When an O atom (bonded to 1 In and 2 Ga at 1.85 to 2.15 Å) in amorphous In-Ga-Zn oxide (In:Ga:Zn = 2:3:1) (defect-free, quenched sample 5) is calculated with r2SCAN with semicore states (remark: such values missed their lab check; a learned potential made the glass), the ¹⁷O quadrupole coupling C_Q (eQV_zz/h) is 5.63 MHz.
When an O atom (bonded to 2 In and 1 Ga; 3.09 Å from the defect) at an O vacancy holding one H (charge -1; as H on metal; the missing O was bonded to 3 In and 1 Ga; nearest metals In at 1.8 Å, Ga at 1.9 Å, In at 2.4 Å, In at 2.8 Å and In at 3.4 Å) in amorphous In-Ga-Zn oxide (In:Ga:Zn = 10:1:1) is calculated with DFT-r2SCAN (remark: such values missed their lab check; a learned potential made the glass; it may ionize in a larger cell; metals trap two of the electrons, and in HSE06 such forms are almost never as stable as charge +1), the ¹⁷O quadrupole coupling C_Q (eQV_zz/h) is 3.49 MHz and the asymmetry parameter η of the electric field gradient tensor is 0.76.
We ran LAK on r2SCAN geometries on an O atom (bonded to 1 In, 1 Ga and 2 Zn; 3.67 Å from the defect) at interstitial H (charge -1; as a hydroxyl; nearest metals Zn at 2.3 Å, In at 2.5 Å, Zn at 2.6 Å, In at 2.8 Å and In at 2.8 Å) in amorphous 2:1:3 indium-gallium-zinc oxide (remark: such values missed their lab check; a learned potential made the glass; it may ionize in a larger cell; metals trap two of the electrons, and in HSE06 such forms are almost never as stable as charge +1; the sign means little, as η is near 1) and found that its ¹⁷O quadrupole coupling C_Q (eQV_zz/h) is 2.90 MHz.
When an O atom (bonded to 3 In and 1 Zn at 2.03 to 2.22 Å) in amorphous In-Ga-Zn oxide (In:Ga:Zn = 3:1:1) (defect-free, quenched sample 8) is calculated with r2SCAN with semicore states (remark: such values missed their lab check; a learned potential made the glass), the ¹⁷O quadrupole coupling C_Q (eQV_zz/h) is 2.30 MHz.
We ran DFT-r2SCAN on an O atom (bonded to 1 In and 3 Zn; 3.39 Å from the defect) at interstitial H (charge +1; as a hydroxyl; nearest metals In at 2.6 Å, Zn at 2.6 Å, In at 2.6 Å, In at 2.7 Å and In at 3.2 Å) in amorphous In-Zn oxide (In:Zn = 1:1) (remark: such values missed their lab check; a learned potential made the glass; the sign means little, as η is near 1) and found that its ¹⁷O quadrupole coupling C_Q (eQV_zz/h) is -2.32 MHz and its asymmetry parameter η of the electric field gradient tensor is 0.96.
We ran LAK on r2SCAN geometries on an O atom (bonded to 1 In, 1 Ga and 1 Zn at 1.91 to 2.10 Å) in amorphous In-Ga-Zn oxide (In:Ga:Zn = 1:4:1) (defect-free, quenched sample 4) (remark: such values missed their lab check; a learned potential made the glass) and found that its ¹⁷O quadrupole coupling C_Q (eQV_zz/h) is 4.70 MHz.
We ran HSE06 on r2SCAN geometries on an O atom (bonded to 1 In, 1 Ga and 2 Zn; 3.76 Å from the defect) at interstitial H (charge -1; as a hydroxyl; nearest metals In at 2.5 Å, In at 2.6 Å, Zn at 2.6 Å, Zn at 2.7 Å and Zn at 2.7 Å) in amorphous 3:1:2 indium-gallium-zinc oxide (remark: such values missed their lab check; a learned potential made the glass; metals trap two of the electrons, and in HSE06 such forms are almost never as stable as charge +1; includes a lasting rearrangement of the glass) and found that its ¹⁷O quadrupole coupling C_Q (eQV_zz/h) is -4.13 MHz.
When an O atom (bonded to 1 In, 1 Ga and 2 Zn; 2.53 Å from the defect) at interstitial H (charge -1; as H on metal; nearest metals In at 1.8 Å, Zn at 1.9 Å, Ga at 2.7 Å, Zn at 2.8 Å and In at 3.6 Å) in amorphous 2:1:2 indium-gallium-zinc oxide is calculated with LAK on r2SCAN geometries (remark: such values missed their lab check; a learned potential made the glass; usually not the lowest form at this charge; includes a lasting rearrangement of the glass), the ¹⁷O quadrupole coupling C_Q (eQV_zz/h) is 2.09 MHz.
We ran LAK on r2SCAN geometries on an O atom (bonded to 4 Ga; 3.47 Å from the defect) at an O vacancy (charge 0; the missing O was bonded to 3 Ga; nearest metals Ga at 1.4 Å, Ga at 1.8 Å, Ga at 2.2 Å, Ga at 2.8 Å and Ga at 3.0 Å) in Ga2O3 in the amorphous phase (remark: such values missed their lab check; a learned potential made the glass) and found that its ¹⁷O quadrupole coupling C_Q (eQV_zz/h) is 2.27 MHz.
We ran r2SCAN with semicore states on an O atom (bonded to 2 In and 1 Ga at 1.86 to 2.20 Å) in amorphous 3:2:1 indium-gallium-zinc oxide (defect-free, quenched sample 7) (remark: such values missed their lab check; a learned potential made the glass) and found that its ¹⁷O quadrupole coupling C_Q (eQV_zz/h) is -3.40 MHz.
When an O atom (bonded to 2 In and 1 Ga; to 3 In and 1 Ga without the defect; 2.52 Å from the defect) at interstitial H (charge -1; as a hydroxyl; nearest metals In at 2.4 Å, In at 2.5 Å, In at 2.5 Å, In at 2.6 Å and Ga at 3.0 Å) in indium gallium oxide (amorphous, 2 In per 1 Ga) is calculated with LAK on r2SCAN geometries (remark: such values missed their lab check; a learned potential made the glass; metals trap two of the electrons, and in HSE06 such forms are almost never as stable as charge +1; includes a lasting rearrangement of the glass; the sign means little, as η is near 1), the ¹⁷O quadrupole coupling C_Q (eQV_zz/h) is -4.07 MHz.
When an O atom (bonded to 2 In and 2 Zn; 3.42 Å from the defect) at an O vacancy (charge +2; the missing O was bonded to 3 In and 1 Zn; nearest metals Zn at 1.3 Å, In at 2.3 Å, In at 2.4 Å, In at 2.9 Å and Zn at 3.2 Å) in indium zinc oxide (amorphous, 5 In per 1 Zn) is calculated with DFT-r2SCAN (remark: such values missed their lab check; a learned potential made the glass; includes a lasting rearrangement of the glass), the ¹⁷O quadrupole coupling C_Q (eQV_zz/h) is 2.49 MHz and the asymmetry parameter η of the electric field gradient tensor is 0.29.
We ran r2SCAN with semicore states on an O atom (bonded to 4 In at 2.17 to 2.41 Å) in indium zinc oxide (amorphous, 2 In per 1 Zn) (defect-free, quenched sample 8) (remark: such values missed their lab check; a learned potential made the glass; the sign means little, as η is near 1) and found that its ¹⁷O quadrupole coupling C_Q (eQV_zz/h) is 2.18 MHz.
When an O atom (bonded to 4 In at 2.10 to 2.62 Å) in amorphous 4:1:1 indium-gallium-zinc oxide (defect-free, quenched sample 6) is calculated with r2SCAN with semicore states (remark: such values missed their lab check; a learned potential made the glass), the ¹⁷O quadrupole coupling C_Q (eQV_zz/h) is 1.84 MHz.
We ran HSE06 on r2SCAN geometries on an O atom (bonded to 1 In and 3 Ga; to 1 In and 2 Ga without the defect; 2.65 Å from the defect) at interstitial H (charge -1; as a hydroxyl; nearest metals Ga at 2.6 Å, Ga at 2.7 Å, Ga at 2.8 Å, Ga at 2.9 Å and Ga at 3.0 Å) in indium gallium oxide (amorphous, 1 In per 5 Ga) (remark: such values missed their lab check; a learned potential made the glass; metals trap two of the electrons, and in HSE06 such forms are almost never as stable as charge +1; includes a lasting rearrangement of the glass) and found that its ¹⁷O quadrupole coupling C_Q (eQV_zz/h) is 3.67 MHz.
We ran DFT-r2SCAN on an O atom (bonded to 4 In; to 3 In without the defect; 3.10 Å from the defect) at an O vacancy (charge 0; the missing O was bonded to 2 In and 1 Ga; nearest metals Ga at 1.6 Å, In at 2.0 Å, In at 2.3 Å, In at 3.6 Å and In at 3.7 Å) in indium gallium oxide (amorphous, 1 In per 1 Ga) (remark: such values missed their lab check; a learned potential made the glass) and found that its ¹⁷O quadrupole coupling C_Q (eQV_zz/h) is 3.56 MHz and its asymmetry parameter η of the electric field gradient tensor is 0.43.